Simulation summary

Task: estimate the SevenNet-l3i5 (machine-learned potential) result for La2CoSi (R3m) (remark: doubtful: it relaxed to a cell whose proportions differ from the given one's by over 8%).
Answer: heat of formation -0.5 eV atom⁻¹

Q: What does optB88-vdW give for intermetallic CoNiCu (P4mm, tetragonal) (remark: doubtful: it includes the strain energy of another functional's geometry)?
A: The heat of formation is 0.1 eV atom⁻¹.

Task: estimate the r²SCAN+D3(BJ) result for cesium palladium gold oxide (Cs₂PdAuO₄) (Amm2, orthorhombic).
Answer: heat of formation -0.9 eV atom⁻¹

Task: estimate the PET-OMAD-S+D3(BJ) (machine-learned potential) result for a two-dimensional crystal of ordered W₀.₆Mo₀.₄S₂ (Cm, monoclinic) (1-layer).
Answer: heat of formation -0.9 eV atom⁻¹

Task: estimate the SevenNet-l3i5 (machine-learned potential) result for scandium niobium bismuth arsenide (Sc₄Nb₄BiAs₃) (Amm2, orthorhombic).
Answer: heat of formation -0.7 eV atom⁻¹

Task: estimate the MACE-MPA-0 (machine-learned potential) result for intermetallic SrY₄In₅ (P4/mmm, tetragonal).
Answer: heat of formation -0.5 eV atom⁻¹

Q: What does SevenNet-l3i5 (machine-learned potential) give for lithium barium bismuth iodide (LiBaBiI₆) (P312, trigonal)?
A: The heat of formation is -1.2 eV atom⁻¹.

Task: estimate the DFT (LDA) result for intermetallic Pd₈Al (I4/mmm, tetragonal) (remark: doubtful: it includes the strain energy of another functional's geometry).
Answer: heat of formation -0.3 eV atom⁻¹

Task: estimate the DFT (r2SCAN) result for intermetallic Fe₄Pt₃Ni (C2/m, monoclinic).
Answer: heat of formation -0.3 eV atom⁻¹

Task: estimate the MACE-MPA-0 (machine-learned potential) result for Li₄TaNbV₂S₈ (Imm2, orthorhombic).
Answer: heat of formation -1.2 eV atom⁻¹

Q: What does BLYP give for scandium rhodium silicide (ScRh₂Si₂) (I4/mmm, tetragonal) (remark: doubtful: it includes the strain energy of another functional's geometry)?
A: The heat of formation is -0.9 eV atom⁻¹.

Q: What does DFT-PBEsol give for cobalt nickel vanadium selenide (CoNiV₄Se₈) (P-1, triclinic)?
A: The heat of formation is -0.7 eV atom⁻¹.